Within transition-state theory on r²SCAN+rVV10, a single W adatom on Cu(111) with Ge in a quarter of its top layer (remark: not checked against measurements; the adatom is metastable, as it's lower once it enters or rearranges the surface; functionals disagree on its spin; the added element's arrangement is assumed; the prefactor is assumed, and may be tenfold off) is found to have a rate per path of exchange with a surface atom (25 °C) of 1.7e+10 s⁻¹, a rate per path of exchange with a surface atom (100 °C) of 7.1e+10 s⁻¹ and a rate per path of exchange with a surface atom (250 °C) of 3.8e+11 s⁻¹.
an isolated V adatom on Al(100) was studied in transition-state theory on PBEsol with r²SCAN+rVV10's prefactor (remark: the same calculation in r2SCAN+rVV10 missed its lab check on barriers; the prefactor is assumed, and may be tenfold off), where its rate per path of exchange with a surface atom (25 °C) equals 1.1e+10 s⁻¹, its rate per path of exchange with a surface atom (100 °C) equals 3.6e+10 s⁻¹ and its rate per path of exchange with a surface atom (250 °C) equals 1.4e+11 s⁻¹.
Within transition-state theory on r²SCAN+rVV10 with RPBE's prefactor, an isolated Al adatom on Fe(100) (remark: this method missed its lab check on barriers; the prefactor is assumed, and may be tenfold off) is found to have a rate per path of exchange with a surface atom (25 °C) of 0.00011 s⁻¹, a rate per path of exchange with a surface atom (100 °C) of 0.25 s⁻¹, a rate per path of exchange with a surface atom (250 °C) of 1700 s⁻¹ and a rate per path of exchange with a surface atom (400 °C) of 220000 s⁻¹.
Within transition-state theory on PBEsol, an isolated Co adatom on Rh(110) (remark: the same calculation in r2SCAN+rVV10 missed its lab check on barriers; the prefactor is assumed, and may be tenfold off) is found to have a rate per path of exchange with a surface atom (25 °C) of 0.013 s⁻¹, a rate per path of exchange with a surface atom (100 °C) of 9.3 s⁻¹, a rate per path of exchange with a surface atom (250 °C) of 17000 s⁻¹ and a rate per path of exchange with a surface atom (400 °C) of 1.1e+06 s⁻¹.
Within transition-state theory on PBEsol with r²SCAN+rVV10's prefactor, an isolated Cu adatom on Pt(100) (remark: the same calculation in r2SCAN+rVV10 missed its lab check on barriers; the prefactor is assumed, and may be tenfold off) is found to have a rate per path of exchange with a surface atom (25 °C) of 0.0010 s⁻¹, a rate per path of exchange with a surface atom (100 °C) of 1.4 s⁻¹, a rate per path of exchange with a surface atom (250 °C) of 5100 s⁻¹ and a rate per path of exchange with a surface atom (400 °C) of 490000 s⁻¹.
Within transition-state theory on r²SCAN+rVV10, a single Cu adatom on Au(111) under 1.5% of biaxial tension (remark: not checked against measurements; the prefactor is assumed, and may be tenfold off) is found to have a rate per path of exchange with a surface atom (25 °C) of 3.9 s⁻¹, a rate per path of exchange with a surface atom (100 °C) of 940 s⁻¹, a rate per path of exchange with a surface atom (250 °C) of 490000 s⁻¹ and a rate per path of exchange with a surface atom (400 °C) of 1.6e+07 s⁻¹.
a single W adatom on Ti(0001) was studied in transition-state theory on r²SCAN+rVV10 with PBEsol's prefactor (remark: this method missed its lab check on barriers; functionals disagree on its spin; the prefactor is assumed, and may be tenfold off), where its rate per path of exchange with a surface atom (25 °C) equals 2e-07 s⁻¹, its rate per path of exchange with a surface atom (100 °C) equals 0.0012 s⁻¹, its rate per path of exchange with a surface atom (250 °C) equals 26 s⁻¹ and its rate per path of exchange with a surface atom (400 °C) equals 6600 s⁻¹.
a single Ru adatom on the Ta(110) surface alloy with 25 at.% Sb in the outermost layer was studied in transition-state theory on PBEsol with r²SCAN+rVV10's prefactor (remark: not checked against measurements; the adatom is metastable, as it's lower once it enters or rearranges the surface; probably depends on the cell's size; the added element's arrangement is assumed; the prefactor is assumed, and may be tenfold off), where its rate per path of exchange with a surface atom (25 °C) equals 18 s⁻¹, its rate per path of exchange with a surface atom (100 °C) equals 3300 s⁻¹, its rate per path of exchange with a surface atom (250 °C) equals 1.2e+06 s⁻¹ and its rate per path of exchange with a surface atom (400 °C) equals 3.1e+07 s⁻¹.
Within transition-state theory on r²SCAN+rVV10 with PBEsol's prefactor, an isolated Ir adatom on Pd(100) (remark: this method missed its lab check on barriers; the slab's magnetism may be an artefact; the prefactor is assumed, and may be tenfold off) is found to have a rate per path of exchange with a surface atom (25 °C) of 7900 s⁻¹, a rate per path of exchange with a surface atom (100 °C) of 410000 s⁻¹, a rate per path of exchange with a surface atom (250 °C) of 3.6e+07 s⁻¹ and a rate per path of exchange with a surface atom (400 °C) of 4.4e+08 s⁻¹.
an isolated Nb adatom on W(100) was studied in transition-state theory on RPBE with r²SCAN+rVV10's prefactor (remark: the same calculation in r2SCAN+rVV10 missed its lab check on barriers; the prefactor is assumed, and may be tenfold off), where its rate per path of exchange with a surface atom (25 °C) equals 8.3e-23 s⁻¹, its rate per path of exchange with a surface atom (100 °C) equals 7.7e-16 s⁻¹, its rate per path of exchange with a surface atom (250 °C) equals 6.8e-08 s⁻¹ and its rate per path of exchange with a surface atom (400 °C) equals 0.0017 s⁻¹.
Within transition-state theory on RPBE with PBEsol's prefactor, an isolated W adatom on Mo(100) (remark: the same calculation in r2SCAN+rVV10 missed its lab check on barriers; the prefactor is assumed, and may be tenfold off) is found to have a rate per path of exchange with a surface atom (25 °C) of 4.6e-14 s⁻¹, a rate per path of exchange with a surface atom (100 °C) of 7e-09 s⁻¹, a rate per path of exchange with a surface atom (250 °C) of 0.0056 s⁻¹ and a rate per path of exchange with a surface atom (400 °C) of 11 s⁻¹.
Within transition-state theory on RPBE with r²SCAN+rVV10's prefactor, an isolated Al adatom on Mg(0001) (remark: the same calculation in r2SCAN+rVV10 missed its lab check on barriers; the prefactor is assumed, and may be tenfold off) is found to have a rate per path of exchange with a surface atom (25 °C) of 36000 s⁻¹, a rate per path of exchange with a surface atom (100 °C) of 1.3e+06 s⁻¹, a rate per path of exchange with a surface atom (250 °C) of 8.3e+07 s⁻¹ and a rate per path of exchange with a surface atom (400 °C) of 8.2e+08 s⁻¹.